At the DFT-r2SCAN level, an O atom (bonded to 2 In and 1 Zn; 3.95 Å from the defect) at an O vacancy holding two H (charge +2; as one H on metal and a hydroxyl; the missing O was bonded to 2 In and 1 Zn; nearest metals In at 2.1 Å, In at 2.1 Å, Zn at 2.6 Å, Zn at 3.6 Å and Zn at 3.6 Å) in amorphous InGaZnO4 of low density (5.53 g/cm³) (remark: such values missed their lab check; a learned potential made the glass) shows an oxygen-17 quadrupolar coupling C_Q of 5.04 MHz and an electric-field-gradient (EFG) asymmetry η of 0.50.